First-principles data

InAl5As4P2 (#156) by SCAN → harmonic mean of the directional hole effective masses 0.339 m_0
SrEu4Ag5 (#123), on the lattice of SrCa4Ag5 by PET-OMat-S (machine-learned potential) → modulus of rigidity (Hill average) 15.96 GPa, aggregate Young's modulus Y (VRH) 42.68 GPa, elastic constant C11 56.34 GPa, elastic constant C12 37.73 GPa, elastic constant C13 37.40 GPa, elastic constant C33 55.44 GPa
MoSn3S6Se2 (C2/m), at 2 GPa by DFT (r2SCAN) → largest Sn–ligand distance in the first coordination shell 2.686 angstrom, ΔV/V0 -4.495 %
Cd3Mg3S4Se2 (#12) by PBEsol+D3 (remark: doubtful) → conduction-band effective mass 0.25 m_0
Ca2CdO3 (#164) by DFT (LDA) → calculated smallest direct gap 2.669 eV
C6H6N2O4S (#9), at 1.5 GPa by HSE06+D3 → calculated smallest direct gap 3.761 eV
Al2NAs (R-3m) by SOGGA → E_f -0.22 eV per atom
CuHf (#221) by DFT (PBEsol) (remark: without LO-TO splitting) → highest phonon wavenumber at q = 0 (without LO–TO splitting) 149 1/cm
Ta5W4Mo (P4/mmm) by TASK → average DOS within approximately ±0.2 eV of the Fermi level 0.672 states/eV per atom
LaHI2 (#160) by HSE06+D3(BJ) (remark: doubtful: it includes the strain energy of another functional's geometry) → E_f -1.74 eV per atom
HfCrN (#129), +2% uniaxial strain along [001], other dimensions held by PBEsol+DMFT → largest local d moment surviving at long times in the paramagnet 0.365 μB, highest instantaneous on-site magnetic moment of the d electrons 2.031 μB, ratio of the quasiparticle effective mass to the band mass 1.399
PtCuF6 (#148), at 4 GPa by vdW-DF-C09 → electron spin polarization in an energy window around EF -99.51 %, largest on-site spin moment 0.624 μB